First-principles data

Within DFT (r2SCAN), monoclinic ordered La₂Sc₂Se₀.₅S₀.₅ (C2/m) (on the lattice of La4Al4SeS) is found to have a mean nearest-neighbour distance of 2.849 angstrom and a ⟨d_NN⟩ (Sc site, 3-fold coordination) of 2.893 angstrom. Within DFT (r2SCAN), Rb2MgI4 (I4/mmm) (on the lattice of Cs2MgI4) is found to have a mean nearest-neighbour distance of 3.219 angstrom and a ⟨d_NN⟩ (Rb site, 9-fold coordination) of 4.035 angstrom. cinnabar (HgS) (P3221) (+3% biaxial strain in the (0001) plane, other dimensions held) was studied in r2SCAN+D3(BJ), where its mean nearest-neighbour distance equals 2.378 angstrom, its shortest S nearest-neighbour distance equals 2.378 angstrom and its longest S–X distance (X = first-shell neighbor) equals 2.378 angstrom. Within r2SCAN+D3(BJ), monoclinic ordered VS₁.₅Se₀.₅ (Pm) (on the lattice of Mo2S3Se) is found to have a mean nearest-neighbour distance of 2.372 angstrom and a ⟨d_NN⟩ (V site, 6-fold coordination) of 2.386 angstrom. orthorhombic ordered Sn₀.₅Si₀.₅HfO₄ (Immm) (on the lattice of SnGe2SiO8) was studied in DFT (r2SCAN), where its mean nearest-neighbour distance equals 1.818 angstrom and its ⟨d_NN⟩ (Hf site, 6-fold coordination) equals 1.979 angstrom. Within hybrid DFT (HSE06), monoclinic ordered In₀.₅Ga₀.₂₅Al₀.₂₅As₀.₇₅P₀.₂₅ (Cm) (+2% biaxial strain in the (001) plane, other dimensions held) is found to have a mean nearest-neighbour distance of 2.491 angstrom, a shortest In nearest-neighbour distance of 2.587 angstrom and a longest In–X distance (X = first-shell neighbor) of 2.683 angstrom. Within hybrid DFT (HSE06), tetragonal silver aluminum sulfide (P4₂/m) (on the lattice of AgAlSe2) is found to have a mean nearest-neighbour distance of 2.311 angstrom and a ⟨d_NN⟩ (S site, 3-fold coordination) of 2.320 angstrom. Within DFT (r2SCAN), tetragonal ordered In₀.₂₅Ga₀.₂₅Al₀.₅N (I-4) (+3% biaxial strain in the (001) plane, other dimensions held) is found to have a mean nearest-neighbour distance of 1.970 angstrom, a shortest N nearest-neighbour distance of 1.923 angstrom and a longest N–X distance (X = first-shell neighbor) of 2.178 angstrom. Within DFT (r2SCAN), monoclinic ordered Sc₀.₂₅In₀.₂₅Al₀.₅N (P2/m) (+2% biaxial strain in the (001) plane, other dimensions held) is found to have a mean nearest-neighbour distance of 2.141 angstrom, a shortest In nearest-neighbour distance of 2.278 angstrom and a longest In–X distance (X = first-shell neighbor) of 2.293 angstrom. Cu3Si2 (R-3m) (+2.25% shear strain between [0001] and [1-100]) was studied in DFT (r2SCAN), where its mean nearest-neighbour distance equals 2.456 angstrom, its shortest Cu nearest-neighbour distance equals 2.446 angstrom and its longest Cu–X distance (X = first-shell neighbor) equals 2.681 angstrom. tetragonal ordered Rb₂Sr₂As₀.₅P₀.₅Bi (I4mm) (on the lattice of Cs4Sr4AsPBi2) was studied in hybrid DFT (HSE06), where its mean nearest-neighbour distance equals 3.368 angstrom and its first-shell ⟨d⟩ at the Rb site equals 4.336 angstrom. Within DFT (PBEsol), orthorhombic CoRh₂Zn (Cmmm) (on the lattice of IrRh2Zn) is found to have a mean nearest-neighbour distance of 2.666 angstrom and a ⟨d_NN⟩ (Co site, 12-fold coordination) of 2.677 angstrom. Within DFT (r2SCAN), calcium oxide (+4.5% shear strain between [110] and [001]) is found to have a mean nearest-neighbour distance of 2.405 angstrom, a shortest Ca nearest-neighbour distance of 2.405 angstrom and a longest Ca–X distance (X = first-shell neighbor) of 2.405 angstrom. Within DFT (r2SCAN), rhombohedral Al₅Ga₂P₇ (R3m) (on the lattice of Ga2Al5As7) is found to have a mean nearest-neighbour distance of 2.456 angstrom and a ⟨d_NN⟩ (P site, 4-fold coordination) of 2.457 angstrom. rhombohedral LaOPZn (R-3m) (-4.5% uniaxial strain along [11-20], other dimensions held) was studied in hybrid DFT (HSE06), where its mean nearest-neighbour distance equals 2.370 angstrom, its shortest Zn nearest-neighbour distance equals 2.379 angstrom and its longest Zn–X distance (X = first-shell neighbor) equals 2.521 angstrom. Ba2ScAuO6 (Fm-3m) (on the lattice of Ba2YAuO6) was studied in DFT (r2SCAN), where its mean nearest-neighbour distance equals 2.241 angstrom and its ⟨d_NN⟩ (Sc site, 6-fold coordination) equals 2.147 angstrom. Au3VTe4 (P-43m) (on the lattice of Ag3VTe4) was studied in DFT (r2SCAN), where its mean nearest-neighbour distance equals 2.666 angstrom and its ⟨d_NN⟩ (Au site, 4-fold coordination) equals 2.729 angstrom. Within DFT (r2SCAN), K2ScRuO6 (Amm2) (on the lattice of K2TiRuO6) is found to have a mean nearest-neighbour distance of 1.993 angstrom and a first-shell ⟨d⟩ at the Sc site of 1.889 angstrom. Within DFT (r2SCAN), rhombohedral AuPtSrZn (R3m) (on the lattice of SrPtCuZn) is found to have a mean nearest-neighbour distance of 2.731 angstrom and a ⟨d_NN⟩ (Au site, 7-fold coordination) of 2.794 angstrom. gamma-titanium aluminide (-3% uniaxial strain along [001], other dimensions held) was studied in DFT (r2SCAN), where its mean nearest-neighbour distance equals 2.798 angstrom, its shortest Al nearest-neighbour distance equals 2.798 angstrom and its longest Al–X distance (X = first-shell neighbor) equals 2.814 angstrom. rhombohedral PbSi₃Sn₆ (R3m) (on the lattice of Sn6GeSi3) was studied in DFT (PBEsol), where its mean nearest-neighbour distance equals 2.623 angstrom and its ⟨d_NN⟩ (Pb site, 4-fold coordination) equals 2.744 angstrom. Within DFT (r2SCAN), Nb2Ru (P-3m1) (on the lattice of Hf2Ru) is found to have a mean nearest-neighbour distance of 2.806 angstrom and a ⟨d_NN⟩ (Nb site, 14-fold coordination) of 3.066 angstrom. YHfAu2Ge2 (P-3m1) was studied in DFT (PBEsol) (remark: doubtful: the cells may differ in a second way, such as a distortion that only some of them made, so their differences needn't come from the stated change), where its mean nearest-neighbour distance equals 2.675 angstrom, its unit cell dimension a equals 4.329 angstrom, its lattice parameter c equals 7.126 angstrom and its ⟨d_NN⟩ (Hf site, 14-fold coordination) equals 3.080 angstrom. Within DFT (r2SCAN), monoclinic Ag₂Na₄ORb₂S₃ (Pm) (remark: doubtful: two programs disagree under PBEsol) is found to have a mean nearest-neighbour distance of 2.473 angstrom, a unit cell dimension a of 6.548 angstrom, a b-axis length of 4.649 angstrom, a lattice parameter c of 10.42 angstrom and a mean separation ⟨d⟩ between oxygen and its 4 closest neighbors of 2.260 angstrom. Within rVV10, hexagonal HI₂Nd (P6₃/mmc) (+2.25% shear strain between [11-20] and [0001]) is found to have a mean nearest-neighbour distance of 2.817 angstrom. monoclinic Hf₂PtSe₃Te₃ (Cm) (-3% uniaxial strain along [010], other dimensions held) was studied in r2SCAN+D3(BJ), where its mean nearest-neighbour distance equals 2.639 angstrom, its shortest Te nearest-neighbour distance equals 2.681 angstrom and its longest Te–X distance (X = first-shell neighbor) equals 2.930 angstrom. Within hybrid DFT (HSE06), orthorhombic LaGaO3 (Pnma) (+3% shear strain between [001] and [010]) is found to have a mean nearest-neighbour distance of 2.059 angstrom, a shortest Ga nearest-neighbour distance of 1.971 angstrom and a longest Ga–X distance (X = first-shell neighbor) of 2.001 angstrom. rhombohedral NaS₂Sc (R3m) (on the lattice of NaAlS2) was studied in DFT (r2SCAN), where its mean nearest-neighbour distance equals 2.573 angstrom and its ⟨d_NN⟩ (Sc site, 6-fold coordination) equals 2.524 angstrom. Within hybrid DFT (HSE06), tetragonal cadmium gallium selenide (P-42m) (on the lattice of ZnGa2Se4) is found to have a mean nearest-neighbour distance of 2.437 angstrom and a ⟨d_NN⟩ (Cd site, 4-fold coordination) of 2.578 angstrom. GaAlS2Se (Cm) (+2.4% uniaxial strain along [010], other dimensions held) was studied in DFT (r2SCAN), where its mean nearest-neighbour distance equals 2.266 angstrom, its shortest S nearest-neighbour distance equals 2.181 angstrom and its longest S–X distance (X = first-shell neighbor) equals 2.333 angstrom. Pb3O4 (Pbam) (+1.5% biaxial strain in the (100) plane, other dimensions held) was studied in DFT (r2SCAN), where its mean nearest-neighbour distance equals 2.236 angstrom, its shortest O nearest-neighbour distance equals 2.167 angstrom and its longest O–X distance (X = first-shell neighbor) equals 2.551 angstrom. rhombohedral ordered Ba₀.₂₅Ca₀.₇₅Ge₂ (R32) (on the lattice of BaCa3Si8) was studied in DFT (r2SCAN), where its mean nearest-neighbour distance equals 2.626 angstrom and its ⟨d_NN⟩ (Ge site, 3-fold coordination) equals 2.415 angstrom.